Calculated properties

Compound; Space group; Case; Theory; Result
PtCa3Sr; No. 221; neutral Sr antisite on the Pt site, 40-site supercell; DFT-PBEsol; DOS within ~0.4 eV of EF 0.713 states/eV per atom
Co3Pd2; P3m1; -; DFT-r2SCAN; "DOS within ~0.4 eV of EF 0.801 states/eV per atom; electron spin polarization in an energy window around EF -64.35 %; maximum local spin moment 2.114 μ_B"
GaMg8; No. 139; Ga-site Si, 1 out of 8; DFT-HSE06; DOS within ~0.4 eV of EF 0.329 states/eV per atom
In3Sr9O2; No. 147; In-site Pb (site 1 of 2), 1 out of 9; r²SCAN+SOC; DOS within ~0.4 eV of EF 0.725 states/eV per atom